First-principles data

| formula | space group | system | functional | remark | result |
|---|---|---|---|---|---|
| ZrSiO4 (zirconium(IV) silicate) | I41/amd | Pd_Si | r2SCAN meta-GGA | the spin is unsure | no. of unpaired e⁻ (charge -4) 0.0; Pd site-projected magnetic moment inside the PAW augmentation sphere, defect charge +1 0.39 μ_B; Pd site-projected magnetic moment inside the PAW augmentation sphere, defect charge -1 0.56 μ_B; Pd site-projected magnetic moment inside the PAW augmentation sphere, defect charge -3 0.68 μ_B |
| aqueous-phase [B(C6H5O7)(OH)]− | - | tetrahedral, singlet, ligand bound by 1 alcohol O and 2 carboxyl O, protonated at carboxyl O; ligand, in any protonation state: citrate | ωB97M-V/SMD//B3LYP-D4 with 12 explicit outer waters | - | total IAO charge on the outer water molecules -0.19 e |
| Si0.5Ge0.5(100), with OH on each dimer's Si and H on its Ge, on alternate sides of the row | - | band of the antisymmetric C-H stretch of CH3 bonded to N (the higher in wavenumber of 2 such; 3 modes per cell) at the reacting site after the step O-H* + Hf(NMe2)4 → O-Hf(NMe2)3* + HNMe2, 1.2 nm² surface cell | GGA-PBEsol | one random arrangement of the alloy; the product may have lower forms | intensity-weighted band centre (harmonic) 3012 cm^-1 |
| α-quartz SiO2(10-10) with 7.6 vicinal silanols per nm² | - | Hf atom (bonded to 4 Cl, and to O of the surface) of intact adsorbed HfCl4, coverage 0.76 per nm² | r2SCAN+rVV10 | - | smallest bonded Hf–Cl distance 2.32 Å; max. Hf-Cl bond distance 2.39 Å; interatomic distance of the Hf-O bond (adsorbate to substrate) 2.29 Å; height h above the top non-H atom of the adsorbate-free slab 2.3 Å |
| CH3 adsorbed on Ir(111) precovered with 9.7 O per nm² | - | 1.03 nm² cell | rev-vdW-DF2 | the layer rearranges into a higher form than its reference, and a lower one may exist; the search may have missed a lower arrangement of the layer | closest C(ads)–Ir(surf) contact 2.12 Å; C–H bond distance in the adsorbate 1.10 Å |
| Zn0.67Mg0.33O in the NaCl (B1) structure with 8.33% aluminum on the metal sites and compensating metal vacancies on 4.17% of them | - | zero stress, one Zn26Mg16Al4O48 special quasirandom structure (SQS) | r2SCAN+rVV10 | this method missed its lab check | energy above the wurtzite phase -36.8 meV per formula unit |
| (111) face of bare rhodium | - | ordered monolayer of the carboxylic acid C9H18O2 (R-COOH → RCOO* + ½ H2, R = octyl), packing density 5.36 molecules/nm², 1 per supercell | optB88-vdW on rev-vdW-DF2 geometries | not checked against measurements | ΔE_rxn per molecule (vs uncoated surface + gas, negative if favourable) -1.79 eV |
| rocksalt-structured GaN with 25% of its cation sites taken by Ca and 12.5% by Nb | - | zero stress, one Ga30Ca12Nb6N48 special quasirandom structure (SQS) | r2SCAN+rVV10 | the same calculation in HSE06 missed its lab check | calculated band gap (counting any defect levels) 2.0 eV |
| InGaZnO4 (indium gallium zinc oxide) | P2/m | Re_Ga, Ga and Zn ordered in rows, charge +2, spin 1, about Cs symmetry, nucleus: Ga with 4 O at 1.85 to 1.91 Å, 3.26 Å from the atom with the most spin | HSE06 hybrid DFT | - | CQ(⁶⁹Ga) 11.6 MHz; asymmetry parameter η 0.81; site spin magnetisation (Voronoi-cell integration) 0.008 electrons; local s-channel spin population (PAW-sphere projection) 0.004 electrons; atomic p spin population ρp (PAW sphere) 0.004 electrons |
| the reaction AlI3* → AlI2* + I* on Al-terminated Al3Ti(110) precovered with 10.0 Cl per nm² | - | 1.4 nm² cell | harmonic transition-state theory on rev-vdW-DF2 | this method missed its lab check on clean surfaces' barriers; the surface itself rearranges; the layer has a lower arrangement that the search missed; may include a further rebuilding of the surface; may be too fast, as any rise to the separated fragments isn't counted | log10 of the forward rate coefficient in s⁻¹ at 200 °C -2.1; log10 of the forward rate coefficient in s⁻¹ at 300 °C 0.5; log10 of the forward rate coefficient in s⁻¹ at 400 °C 2.3 |
| gaseous AlCl2(SMe) | - | name: dichloro(methanethiolato)aluminium | G0W0@ωB97X-D3(BJ)//ωB97X-D3(BJ) | not checked against measurements | BE of occupied level 8 (levels counted from the highest, degeneracies grouped) 15.1 eV; BE of occupied level 9 (levels counted from the highest, degeneracies grouped) 15.4 eV; BE of occupied level 10 (levels counted from the highest, degeneracies grouped) 15.8 eV; BE of occupied level 11 (levels counted from the highest, degeneracies grouped) 20.8 eV; BE of occupied level 12 (levels counted from the highest, degeneracies grouped) 24.5 eV; BE of occupied level 13 (levels counted from the highest, degeneracies grouped) 25.3 eV |
| amorphous In-Ga-Zn oxide (In:Ga:Zn = 1:1:2) | - | O atom (bonded to 2 In and 2 Zn; to 2 In and 1 Zn without the defect; 3.15 Å from the defect) at an O vacancy with one H 4.3 Å away (charge -1; as H on metal; the missing O was bonded to 2 In and 2 Zn; the metals nearest to the vacant site are In at 1.7 Å, Zn at 1.9 Å, Zn at 2.0 Å, Zn at 2.6 Å and Zn at 3.3 Å) | LAK on r2SCAN geometries | such values missed their lab check; a learned potential made the glass; it may ionize in a larger cell; metals trap two of the electrons, and in HSE06 such forms are almost never as stable as charge +1; includes a lasting rearrangement of the glass | NQCC C_Q for ¹⁷O -3.06 MHz |
| AlClF2 adsorbed on the ZrAl3(110) surface, D0₂₃ structure, Al-terminated | - | - | detailed balance with unit sticking on optB88-vdW//rev-vdW-DF2 | the same calculation in rev-vdW-DF2 missed its lab check on binding energies | log10(kd/s⁻¹) for desorption at 200 °C -7.0; log10(kd/s⁻¹) for desorption at 300 °C -2.8; log10(kd/s⁻¹) for desorption at 400 °C 0.1 |
| AlN (aluminium nitride) | - | C_Al, N↑ − N↓ equivalent to 0 μB at q = +1 and 1 μB at q = 0 | r2SCAN meta-GGA | - | mass-weighted displacement ΔQ between charge states +1 and 0 3.56 amu^½ Å; largest single-atom relaxation between charge states +1 and 0 0.60 Å |
| sapphire (aluminum(III) oxide) | - | Zn_Al-Si_Al associate, charge 0, atom: Zn with 6 O at 1.91 to 2.25 Å, part of the defect | r2SCAN meta-GGA | - | ground-state Bader charge of Zn 1.35 e |
| tetragonal lead(II) titanate | - | Br_O, lattice site of multiplicity 1 and Wyckoff letter b, bonded to 1 Ti, bond lengths averaging 1.76 Å | r2SCAN meta-GGA | - | Q_Bader(Br), q = +1 -0.60 e |
| amorphous In-Ga-Zn-O (In:Ga:Zn = 1:1:4) | - | O atom (of a hydroxyl; neighbours Zn at 2.03 Å (which has 4 O), Zn at 2.04 Å (4 O), Zn at 2.14 Å (4 O); H at 0.985 Å; 0.98 Å from the defect) at interstitial H (charge -1; as a hydroxyl; nearest metals Zn at 2.5 Å, Zn at 2.5 Å, Zn at 2.5 Å, Zn at 2.8 Å and Ga at 3.2 Å) | LAK ΔSCF on r2SCAN geometries | a learned potential made the glass; it may ionize in a larger cell; metals trap two of the electrons, and in HSE06 such forms are almost never as stable as charge +1; without the cell's charged background, about 0.2 eV higher per unit of positive charge | O 1s core-level binding energy shift relative to the O average in the defect-free film 1.72 eV |
| pristine p(2×2)-reconstructed Ge(100) with buckled dimers | - | C atom (bonded to 3 H and C; one of 3 alike) of intact adsorbed GaEt3, adsorbate coverage of 0.78 per nm² | r2SCAN ΔSCF on r2SCAN+rVV10 geometries | not checked against measurements; at best metastable, as a reacted form is lower | C 1s XPS chemical shift vs. C bonded to 3 H and one C in gaseous TEGa -1.40 eV; initial-state part of the C 1s shift (relative to C bonded to 3 H and C in gaseous GaEt3) 0.29 eV; final-state (screening) part of the C 1s shift relative to C bonded to 3 H and C in gaseous GaEt3 -1.69 eV |
| HfSiO4 (hafnium(IV) silicate) | I41/amd | Sb_Hf, charge 0, spin 1/2, about D2d symmetry, nucleus: Sb with 8 O at 2.15 to 2.32 Å, part of the defect and with the most spin | r2SCAN on HSE06 geometries | this charge is never the stable one | electric quadrupole coupling eQV_zz/h of the antimony-121 nucleus -45.8 MHz; site spin magnetisation (Voronoi-cell integration) 0.348 electrons |
| Si (elemental silicon) | - | Li_i-Au_Si associate, most stable geometry for each charge state | DD-r2SCAN | the spin is unsure | E(1+/0) - E_VBM 0.26 eV; dε(+1/0)/dP, referenced to the VBM -5 meV/GPa; pressure coefficient of the (+1/0) transition level relative to the conduction band, as depth below the CBM -12 meV/GPa |
| an Al vacancy near the interface of pseudomorphic Al0.25Ga0.75N on GaN(0001) | - | 1.6 Å into the Al0.25Ga0.75N from interface 1, the Ga face, (0001), of GaN against Al0.25Ga0.75N, at a site bonded to 4 N | r2SCAN meta-GGA | one site in one model; a metastable level in HSE06; the defect moves or rebonds away from this site; the same calculation in HSE06 missed its lab check | (+3/+2) charge transition level above the VBM of GaN 0.39 eV |
| amorphous In-Ga-Zn-O (In:Ga:Zn = 2:1:2) | - | Zn atom (bonded to 4 O; 3.61 Å from the defect) at an O vacancy (charge +2; the missing O was bonded to 2 In and 1 Ga; nearest metals Ga at 2.0 Å, In at 2.2 Å, In at 2.5 Å, Ga at 3.3 Å and Zn at 3.6 Å) | LAK on r2SCAN geometries | such values missed their lab check; a learned potential made the glass; includes a lasting rearrangement of the glass | electric quadrupole interaction constant C_Q(⁶⁷Zn) -21.2 MHz |
| As dangling bond (back-bonds to one As, one Ga and one In) near Al2O3 on In0.5Ga0.5As(001) with an As-terminated surface | - | 1.4 Å into the In0.5Ga0.5As from interface 2, the lower As-terminated (001) face of In0.5Ga0.5As against Al2O3, total charge 0, reaction: As-H → H in one of that atom's back bonds | HSE06 + transition-state theory with a kT/h prefactor | one path at one site in one model; the bonds that change differ from those named; not checked against measurements | decadic logarithm of the ZPVE-corrected rate constant of the reverse reaction in s⁻¹ at 125 °C -5.0; decadic logarithm of the ZPVE-corrected rate constant of the reverse reaction in s⁻¹ at 400 °C 2.6 |
| Sb2Te3 (diantimony tritelluride) | - | Te primary knock-on atom (PKA), tetradymite structure, 6 bonded Sb neighbours, 140-atom simulation cell, 0 K, lattice from r2SCAN+rVV10, PKA velocity along [0.09 0.91 -1 -0.23], misaligned 41° from the nearest bond direction, straight-line closest approach 0.9 Å to the Te atom 4.3 Å downstream, single MD trajectory after a 17.2 eV recoil | HSE06 on r2SCAN geometries | not checked against measurements | trajectory maximum of E_pot − E_pot(perfect crystal) 11.72 eV |